When Ta diffusion along the coincidence interface of Mo(110) with β-Si3N4(0001) (matched at 15:2 surface cells, rotated by 19.5°, Si3N4 strained by 3.6% and 1.5%) is calculated with PBEsol (remark: the same calculation in r2SCAN missed its lab check; an idealized interface), the migration energy of the Ta–vacancy pair on Mo sites along [-111] is 3.06 eV, the migration energy of the Ta–vacancy pair on Mo sites along [1-12] is 3.06 eV, the Em of the Ta interstitial/interstitialcy along [-111] is 4.80 eV and the Em of the Ta interstitial/interstitialcy along [1-12] is 4.60 eV.